Crystal	System	Functional	Remark	Phonon-scattering resonance frequency f_res [THz]
4H-carborundum	Pt replacing C (Pt_{C}), 4H structure, k site of the C sublattice, defect charge +2	r²SCAN + T-matrix	not checked against measurements; the defect's scattering is probably a little low; a weak resonance can come from the cell's size	1.8